First-principles data

With PBEsol+D3, we obtain for CdZn3S2Se2 (space group Cmm2, #35) a mean atomic volume of 21.9 A^3/atom.
Calculations on Mg2HgIn2Pb (space group Pm, #6) with MACE-MPA-0 (machine-learned potential) (remark: without LO-TO splitting) yield a maximum zone-center phonon frequency (no LO-TO splitting) of 175 cm-1.